Computed values

We ran PBEsol+D3 on substitutional arsenic on the selenium site (As_{Se}) (3-fold site) in a sheet of ordered BiSbSe1.5Te1.5 (1 out of 6) (remark: doubtful: it includes the strain energy of another functional's geometry) and found that its energy of substitution is 1.37 eV.
When substitutional aluminum on the silver site (Al_{Ag}) in 3R-silver indium oxide (1 out of 16) is calculated with DFT (r2SCAN) (remark: doubtful), the energy of substitution is -1.40 eV.
We ran DFT (r2SCAN) on substitutional scandium on the barium site (Sc_{Ba}) in RuLaBa2O6 (P-1) (1 out of 6) (remark: not the ground state) and found that its energy of substitution is 0.32 eV.
When substitutional indium on the magnesium site (In_{Mg}) in Sn2Mg (P-62m) (1 out of 12) is calculated with hybrid DFT (HSE06) (remark: doubtful: it includes the strain energy of another functional's geometry), the energy of substitution is 0.14 eV.